{"formula": "dehydrated a-SiO₂ (strained, exposed Si sites, 1.4 free OH nm⁻²)", "case": "C atom (bonded to 3 H and O; one of 3 alike) of intact adsorbed Si(nPr)(OMe)3, areal coverage of 0.69 per square nanometer", "xc": "PBEsol ΔSCF on r2SCAN+rVV10 geometries", "remark": "not checked against measurements; one small patch, and a learned potential made the glass; the surface is metastable, as it has a lower form", "core-level C 1s binding-energy shift (relative to C bonded to 3 H and O in gaseous Si(nPr)(OMe)3) [eV]": 0.51}